According to r²SCAN+rVV10//rev-vdW-DF2, the reaction Pt(CH2CHCH2)2* → Pt(CH2CHCH2)(CH2CHCH)* + H* on Si-terminated PtSi(011) (axes b < a < c) precovered with 5.7 I per nm² (1.58 nm² cell) (remark: the same calculation in rev-vdW-DF2 missed its lab check on clean surfaces' barriers; the surface itself rearranges; the layer rearranges into a higher form than its reference, and a lower one may exist; an adsorbed state may be short-lived; only an estimate, as no saddle converged) has an activation barrier from the adsorbed reactant of 1.05 eV.